DFT results

formula, symmetry, system, theory, DOS within ~0.2 eV of EF [states/eV per atom]
AuAl(100) slab, Pnma, 15.5 Å film, LDA, 0.284
In5AlAs3Sb3(110) slab, Amm2, 8.2 Å film, HSE06, 0.221
Mg5Sc3(100) slab, I4/mmm, 12.6 Å film, LDA, 1.163
YAuSi(11-20) slab, P6_3mc, 10.6 Å film, optB88-vdW, 0.306